Calculated properties

With mBJ, we obtain for Ge2ZrTiO6 (space group I4mm) a directionally averaged hole effective mass (harmonic mean) of 0.706 m_e.
Calculations on ScGa2AlO6 (space group R3) (-1.2% uniaxial strain along [0001]) with PET-OMAD-S (machine-learned potential) yield an energy relative to the unstrained structure of 1.056 meV per atom and a uniaxial normal stress (compression negative) of -2.861 GPa.
Calculations on Nb3TaSi3Ge (space group Pm) (uniaxial strain ε = +1.2% along [001]) with r²SCAN yield an atomic volume of 16.3 Å³/atom.
Calculations on Sc2AsPO8 (space group I-4m2) with r²SCAN yield a directionally averaged hole effective mass (harmonic mean) of 3.023 m_e.
Calculations on MgSnGe2Sb4 (space group Cm) with r²SCAN yield a N(E) within ~0.2 eV of EF of 0.374 states/eV per atom.
With r²SCAN, we obtain for a sheet of SnMoTe4 a N(E) within ~0.2 eV of EF of 0.670 states/eV per atom.
With GGA-PBEsol, we obtain for Zr3SiO8 (space group C2/m) a computed minimum direct energy gap of 2.482 eV.
With PET-OMAD-S (machine-learned potential), we obtain for W2ZnCuO8 (space group P2) a lowest zone-center optical phonon frequency (negative if imaginary) of 88.06 cm^-1.